Si_C defect near the SiO2/4H-SiC interface, polar-face model 3, 6.4 Å into the 4H-SiC from interface 1, the Si face, (0001), of 4H-SiC against SiO2, at a site bonded to 4 Si
functional: HISS
remark: one site in one model; shallow levels aren't counted
most stable defect charge state at the valence-band edge of 4H-SiC: 1 e
stable charge q for a Fermi energy at the 4H-SiC conduction-band edge: 0.00 e